Computed values

## CoSi₂(111) (Si-terminated)/β-Si₃N₄(0001) CSL interface with Mo in place of Co, one solute per 0.49 nm² of interface, lattice-matched at 4:1 surface cells with a 0° twist, mismatch strain of -1.2% and -1.2% taken up by Si₃N₄
RPBE results
remark: not checked against measurements; an idealized interface, with no sites tried inside the Si3N4; depends on the coverage, as the cell is narrow
segregation energy from its most stable form, off the lattice sites beside an empty Co site, in bulk CoSi2 (negative if bound) (most stable site): -1.08 eV